Computed values

Formula, Symmetry, Theory, ΔE_f [eV atom⁻¹]
ScTaAl2, P4/mmm, r²SCAN, -0.36